Computed values

We ran PBEsol on HSE06 geometries on a Zn vacancy next to a Cu atom occupying a Zn lattice site (V_{Zn}–Cu_{Zn}) in wurtzite ZnO (space group P63mc, #186) (+1 charge state, S = 2, near-C1 symmetry) (remark: the ground state is unsure; sensitive to the k-mesh) and found that its total spin-up minus spin-down population of the Cu atoms is 0.81 electrons, its total spin-up minus spin-down population of the O atoms is 2.81 electrons and its total spin-up minus spin-down population of the Zn atoms is 0.38 electrons. We ran PBEsol on HSE06 geometries on a Cu atom occupying a Ti lattice site (Cu_{Ti}) in rutile TiO2 (space group P42/mnm, #136) (q = 0, S = 3/2, approximately C1 symmetry) (remark: a lower, rearranged state exists) and found that its total spin-up minus spin-down population of the Cu atoms is 0.91 electrons, its total spin-up minus spin-down population of the O atoms is 2.10 electrons and its total spin-up minus spin-down population of the Ti atoms is -0.01 electrons.